{"compound": "Na2Li2Cl3Br", "space_group": "P4/mmm, No. 123", "method": "MACE-MPA-0+D3(BJ) (machine-learned potential)", "remark": "doubtful: the cell and its end members may not have kept one structure", "energy of mixing from Li4Cl3Br and Na4Cl3Br in the Pm-3m structure [meV/atom]": 28.26}